Calculated properties

Crystal & Symmetry & Functional & Vibrational free energy (50 K) [meV/atom] & Vibrational free energy (100 K) [meV/atom] & Vibrational free energy (200 K) [meV/atom] & Vibrational free energy (298 K) [meV/atom] & Vibrational free energy (600 K) [meV/atom] & Vibrational free energy (1000 K) [meV/atom] \\
\hline
monoclinic Bi$_{2}$O$_{6}$C$_{4}$ & No. 12 & r2SCAN+rVV10 & 100 & 97 & 86 & 68 & -17 & -180 \\
monoclinic VCaF$_{4}$ & No. 15 & r2SCAN+U & 49 & 48 & 37 & 17 & -84 & -275 \\
tetragonal PdFr$_{2}$Cl$_{5}$ & No. 123 & r2SCAN+rVV10 & 24 & 17 & -11 & -49 & -210 & -484 \\
thiospinel Cr$_{2}$MgS$_{4}$ & - & DFT-r2SCAN & 48 & 46 & 36 & 16 & -84 & -275 \\
Cs2CaF4 & I4/mmm & DFT-r2SCAN & 30 & 25 & 2 & -31 & -176 & -427 \\
orthorhombic ThCuRbS$_{3}$ & No. 63 & r2SCAN+rVV10 & 30 & 25 & 3 & -29 & -170 & -417 \\
orthorhombic UNa$_{2}$TeO$_{7}$ & No. 40 & DFT-r2SCAN & 62 & 60 & 49 & 30 & -65 & -247 \\
BaLaCuS3 & Pnma & r2SCAN+rVV10 & 30 & 26 & 5 & -26 & -164 & -407 \\
monoclinic TiPbO$_{3}$ & No. 11 & DFT-r2SCAN & 59 & 56 & 42 & 21 & -83 & -276 \\
monoclinic MnNiBi$_{2}$O$_{6}$ & No. 15 & r2SCAN+U & 58 & 56 & 45 & 25 & -71 & -256 \\
orthorhombic TaGaBa$_{4}$O$_{8}$ & No. 65 & DFT-r2SCAN & 50 & 47 & 34 & 11 & -96 & -297 \\
RbNdTe4 & P4/nbm & r2SCAN+rVV10 & 15 & 7 & -26 & -70 & -250 & -549 \\
rhombohedral BiI$_{3}$ & - & r2SCAN+rVV10 & 10 & -1 & -41 & -92 & -294 & -623 \\
chalcopyrite SnMgAs$_{2}$ & - & r2SCAN+rVV10 & 32 & 27 & 7 & -24 & -160 & -401 \\
AgScS2 & P-3m1 & DFT-r2SCAN & 32 & 27 & 7 & -25 & -162 & -404 \\
tetragonal LiUO$_{2}$(AsO$_{4}$)·4H$_{2}$O & No. 85 & r2SCAN+rVV10 & 164 & 162 & 154 & 140 & 71 & -66 \\